DFT results

GaAuH2O4 in Pm was studied in GGA-PBE, where its mean distance from the Ga site to its 7 nearest neighbours equals 2.117 Å.